First-principles data

Task: estimate the r2SCAN+rVV10 result for α-In$_{2}$Se$_{3}$-type monolayer In$_{2}$S$_{2}$Se (S-In-S-In-Se, bottom to top) (reaction coordinate s = path length over all atoms, coherent switching at fixed lattice starting with the fourfold metal below and sixfold above, polar form: fourfold metal below) (remark: not checked against measurements).
Answer: ΔE at s = 2.72 Å 22.0 meV per 5-atom cell, ΔE at s = 3.11 Å 30.6 meV per 5-atom cell, ΔE at s = 3.5 Å 37.0 meV per 5-atom cell, ΔE at s = 3.76 Å 34.0 meV per 5-atom cell, ΔE at s = 4.14 Å 20.8 meV per 5-atom cell and ΔE at s = 4.51 Å 6.1 meV per 5-atom cell